{"compound": "Cs3BrI2", "space_group": "C2/m", "method": "GGA-PBEsol", "smallest first-neighbour distance of bromine [angstrom]": 3.716, "longest Br–X distance (X = first-shell neighbor) [angstrom]": 3.827}
{"compound": "NbSe2Br2", "space_group": "C2/m", "method": "PBE+D3(BJ)", "smallest first-neighbour distance of bromine [angstrom]": 2.747, "longest Br–X distance (X = first-shell neighbor) [angstrom]": 2.756}
{"compound": "CuBr2", "space_group": "C2/m", "method": "r2SCAN+D3(BJ)", "smallest first-neighbour distance of bromine [angstrom]": 2.408, "longest Br–X distance (X = first-shell neighbor) [angstrom]": 2.408}